{"compound": "interstitial-type H defect near the boundary of non-crystalline HfO2 on non-crystalline InGaZnO4", "system": "1.8 Å into the amorphous HfO2 from interface 1, bonded to 1 O at charge +1, bonded to 1 In + 1 Zn at charge -1", "method": "HSE06 hybrid DFT", "remark": "one site in one model; one charge is only metastable; its depth differs with its charge; this method missed its lab check", "+1/-1 CTL referenced to the VBM of amorphous InGaZnO4 [eV]": 3.92, "(+1/-1) charge transition level below the CBM of amorphous InGaZnO4 [eV]": -1.30, "+1/-1 CTL referenced to the VBM of amorphous HfO2 [eV]": 3.61, "(+1/-1) charge transition level below the CBM of amorphous HfO2 [eV]": 1.94}
{"compound": "V_O + S near the interface of a-SiO2 on a-InGaZnO4 (model 2)", "system": "1.7 Å into the amorphous SiO2 from interface 1", "method": "HSE06 hybrid DFT", "remark": "one site in one model; a metastable level; this method missed its lab check", "+2/+1 CTL referenced to the VBM of amorphous InGaZnO4 [eV]": 2.18, "+1/0 CTL referenced to the VBM of amorphous InGaZnO4 [eV]": 0.76}
{"compound": "interstitial O near the interface of amorphous Al2O3 on amorphous InGaZnO4", "system": "5.3 Å into the amorphous InGaZnO4 from interface 2, bonded to 1 Ga + 1 O + 1 Zn at charge +2, bonded to 1 Ga + 2 In at charge -2", "method": "TASK", "remark": "one site in one model; the glass itself may hold the carrier; not converged with the cell's size; its depth differs with its charge; the same calculation in HSE06 missed its lab check", "0/-2 CTL referenced to the VBM of amorphous InGaZnO4 [eV]": 0.83}